Calculated properties

We ran RPBE on Al(111)-supported Zn6 cluster (minimum-energy configuration found, non-reacted with the surface) (remark: the same calculation in r2SCAN+rVV10 missed its lab check; a larger cell may hold a lower, longer shape) and found that its binding energy per atom against isolated adatoms (positive if bound) is 0.22 eV, its energy to detach one atom as an isolated adatom is 0.29 eV, its energy per atom relative to the bulk metal is 0.10 eV, its binding energy per atom against free atoms (positive if bound) is 0.64 eV, its energy to split into adsorbed clusters of 4 and 2 atoms is 0.40 eV and its energy to split into adsorbed clusters of 3 and 3 atoms is 0.39 eV.